Co6Pd2FeNi in Amm2 | PBEsol | enthalpy of formation 0.06 eV atom⁻¹
Cd3Zn3S2Se4 in Cm | MACE-MPA-0 (machine-learned potential) | enthalpy of formation -0.68 eV atom⁻¹
InGa2 in I4/mmm | vdW-DF3-opt1 | enthalpy of formation 0.04 eV atom⁻¹
Cu5PO4Te in P4/nmm | MACE-MPA-0 (machine-learned potential) | enthalpy of formation -0.88 eV atom⁻¹
WRh3 in P6_3/mmc | mBEEF | enthalpy of formation -0.31 eV atom⁻¹
La2FeIr4Sn3 in P-4m2 | r2SCAN | enthalpy of formation -0.57 eV atom⁻¹
Ti5Al2CN2 in R-3m | MACE-MPA-0 (machine-learned potential) | enthalpy of formation -1.13 eV atom⁻¹
Ca2ZnGe in Fm-3m | r2SCAN | enthalpy of formation -0.49 eV atom⁻¹